Crystal  Space group  Case  Functional  Electron work function [eV]
Ni₃Pt₇ intermetallic  C2/m  (310) facet  r2SCAN meta-GGA  5.18
tantalum phosphide (Ta₅P₆)  P6₃/mcm  (10-12) facet  r2SCAN meta-GGA  4.47
yttrium gallium oxide (Y₄Ga₂O)  I4/mmm  (103) facet  r²SCAN+rVV10  2.71
GdPt₂Zn₃ intermetallic  P6/mmm  (11-20) facet  r2SCAN meta-GGA  4.02
Ca₃YIn₄ intermetallic  P4/mmm  (104) facet  r2SCAN meta-GGA  3.44
titanium indium nitride (Ti₂In₂N)  R-3m  (0001) facet  r2SCAN meta-GGA  3.97
L12 Cu3Ag  Pm-3m  (221) surface  RPBE  4.27
VFe₄Co intermetallic  P4/mmm  (110) facet  r2SCAN meta-GGA  4.83
In4PbBi3  I4/mcm  (310) surface  r²SCAN+rVV10  4.20
iridium germanide (Ir₃Ge₇)  Im-3m  (111) facet  r2SCAN meta-GGA  4.41
Re₂Fe₃Al₄ intermetallic  C2/m  (11-3) facet  r2SCAN meta-GGA  4.71
Zr5Sn3O  P63/mcm  (11-22) surface  r2SCAN meta-GGA  3.80